formula  symmetry  case  method  remark  energy of formation [eV]
TiMoGe4  C2/m  neutral Ge vacancy (next to 5 Ge, 3 Mo and 2 Ti), 36-atom cell, from the pure elements  SOGGA  doubtful: it includes the strain energy of another functional's geometry  2.8
Sr5Au2Ga  Fmmm  neutral Sr vacancy (9-fold site), 32-atom cell, from the pure elements  r2SCAN+D3(BJ)-ATM  doubtful: it includes the strain energy of another functional's geometry  1.6
Ba6ZrS8  Fm-3m  neutral S vacancy (5-fold site), 30-atom cell, from the pure elements  MS1  doubtful: it includes the strain energy of another functional's geometry  4.7
tetragonal Au5SiSb  P4/mmm, No. 123  neutral native silicon interstitial, 28-site supercell, all Δμ = 0 relative to the elemental phases  HSE06  doubtful: it includes the strain energy of another functional's geometry  2.4
orthorhombic ordered In0.75Al0.25As  Amm2, No. 38  neutral indium on the aluminum site, 32-site supercell, all Δμ = 0 relative to the elemental phases  MACE-MPA-0 (machine-learned potential)  -  0.3
tetragonal Pd5LaCaAs2  P4/mmm, No. 123  neutral native arsenic interstitial, 36-site supercell, all Δμ = 0 relative to the elemental phases  r2SCAN  -  1.8
tetragonal Ag8Pd  I4/mmm, No. 139  neutral vacancy on the silver sublattice (next to 11 Ag and 1 Pd), 27-site supercell, μ_Pd at the Pd-rich limit  HSE06  doubtful: it includes the strain energy of another functional's geometry  0.8
trigonal ordered Hf0.75Zr0.25S1.5Se0.5  P3m1, No. 156  neutral vacancy on the hafnium sublattice (site 2 of 3), 48-site supercell, all Δμ = 0 relative to the elemental phases  r2SCAN+rVV10  doubtful: it includes the strain energy of another functional's geometry  8.0
orthorhombic AuCs2As  Cmcm, No. 63  neutral vacancy on the arsenic sublattice, 32-site supercell, all Δμ = 0 relative to the elemental phases  r2SCAN  -  3.0
Ga6PAs5  C2  neutral Ga vacancy (site 2 of 3), 36-atom cell, from the pure elements  r2SCAN+D3(BJ)  doubtful: it includes the strain energy of another functional's geometry  4.0
CsMg4SbBi2  P4/mmm  neutral Bi interstitial, 32-atom cell, from the pure elements  HSE06  doubtful: it includes the strain energy of another functional's geometry  2.3
ScZrSi  P4/nmm  neutral Zr-on-Sc antisite, 24-atom cell, from the pure elements  r2SCAN  -  0.1
trigonal ZrHfCS  P-3m1, No. 164  neutral vacancy on the hafnium sublattice, 32-site supercell, all Δμ = 0 relative to the elemental phases  r2SCAN+SOC  doubtful: it includes the strain energy of another functional's geometry  4.1
Sn5Ge11  P1  neutral Ge vacancy (site 11 of 11), 48-atom cell, Ge-rich  BEEF-vdW  doubtful: it includes the strain energy of another functional's geometry  -0.2
monoclinic RhPO5  C2/c, No. 15  neutral vacancy on the oxygen sublattice (site 1 of 3), 28-site supercell, all Δμ = 0 relative to the elemental phases  r2SCAN+D3(BJ)  doubtful: it includes the strain energy of another functional's geometry  0.8
rhombohedral InScTe2  R3m, No. 160  neutral vacancy on the indium sublattice, 28-site supercell, all Δμ = 0 relative to the elemental phases  r2SCAN  -  0.2
Mg2LaZn4  I4/mmm  neutral Mg vacancy, 28-atom cell, from the pure elements  r2SCAN+rVV10  -  0.7
cubic Cu3TiS4  P-43m, No. 215  neutral hydrogen in an interstitial position, 32-site supercell, all Δμ = 0 relative to the elemental phases  HSE06  doubtful: it includes the strain energy of another functional's geometry  -0.4
tetragonal NiPd3Ca2As4  P-4m2, No. 115  neutral nickel on the arsenic site (site 2 of 3), 30-site supercell, all Δμ = 0 relative to the elemental phases  optB86b-vdW  doubtful: it includes the strain energy of another functional's geometry  0.7
orthorhombic InCu2  Cmcm, No. 63  neutral oxygen in an interstitial position, 36-site supercell, μ_Cu at the Cu-rich limit  MACE-MPA-0 (machine-learned potential)  -  -1.3
Zr3Ge3N8  Imm2  neutral Ge vacancy (5-fold site), 28-atom cell, from the pure elements  PET-OMAD-S (machine-learned potential)  -  3.2
tetragonal Al5Co4V  P4/mmm, No. 123  neutral vacancy on the cobalt sublattice (site 2 of 2), 40-site supercell, all Δμ = 0 relative to the elemental phases  MS-B86bl  doubtful: it includes the strain energy of another functional's geometry  1.6
monoclinic Ca2BN  C2/m, No. 12  neutral native calcium interstitial, 24-site supercell, all Δμ = 0 relative to the elemental phases  PET-OMAD-S (machine-learned potential)  -  2.9
rhombohedral Ti5C3P2  R-3m, No. 166  neutral vacancy on the titanium sublattice (site 3 of 3), 40-site supercell, all Δμ = 0 relative to the elemental phases  r2SCAN  -  6.2
rhombohedral Ga5N3P2  R3m, No. 160  neutral vacancy on the gallium sublattice (site 2 of 5), 30-site supercell, all Δμ = 0 relative to the elemental phases  mBEEF  doubtful: it includes the strain energy of another functional's geometry  5.1
trigonal PbSrTeO6  P312, No. 149  neutral native lead interstitial, 27-site supercell, all Δμ = 0 relative to the elemental phases  SCAN  doubtful: it includes the strain energy of another functional's geometry  0.3
tetragonal Bi2Ba5O2  P4/mmm, No. 123  neutral vacancy on the bismuth sublattice (12-fold site), 36-site supercell, all Δμ = 0 relative to the elemental phases  PBEsol  -  3.2
In2Al2PAs3  Amm2  neutral Al interstitial, 32-atom cell, from the pure elements  mBEEF  doubtful: it includes the strain energy of another functional's geometry  3.7
LaIrCoP2  I-4m2  neutral C interstitial, 25-atom cell, from the pure elements  vdW-DF  doubtful: it includes the strain energy of another functional's geometry  0.9
monoclinic Sc4Y  C2/m, No. 12  neutral scandium on the yttrium site, 30-site supercell, μ_Y at the Y-rich limit  LDA  doubtful: it includes the strain energy of another functional's geometry  0.1
tetragonal Cu5AuPt2  I4/mmm, No. 139  neutral vacancy on the platinum sublattice, 32-site supercell, all Δμ = 0 relative to the elemental phases  PBEsol  -  1.7
monoclinic Sn5CdSe6  C2/m, No. 12  neutral vacancy on the selenium sublattice (site 1 of 2), 36-site supercell, all Δμ = 0 relative to the elemental phases  r2SCAN+rVV10  -  1.8